Computed values

optB88-vdW run on HgBr (space group I4/mmm, No. 139) finished: m_e* = 0.34 m0
PBE+D3(BJ) run on In2AlGaSSe3 (space group P3m1), +1.6% uniaxial strain along [1-100], other dimensions held finished: m_e* = 0.13 m0
revPBE run on Ba2HfPbO6 (space group P4/mmm, No. 123) finished: m_e* = 0.17 m0
PBEsol+U run on LiCuS (space group F-43m) finished: m_e* = 0.22 m0